- intermetallic Cu3In [Pmmn]: r²SCAN hyperbolic bandwidth 0.00 eV, interband ε2 averaged over 800–2500 nm 17
- strontium germanide (Sr3Ge5) [P-62m]: r²SCAN hyperbolic bandwidth 0.00 eV, interband ε2 averaged over 800–2500 nm 12
- calcium palladium silicide (CaPd3Si2) [P6/mmm]: r²SCAN hyperbolic bandwidth 0.00 eV, interband ε2 averaged over 800–2500 nm 29
- intermetallic BaNiZn4 [Immm]: r²SCAN hyperbolic bandwidth 0.00 eV, interband ε2 averaged over 800–2500 nm 42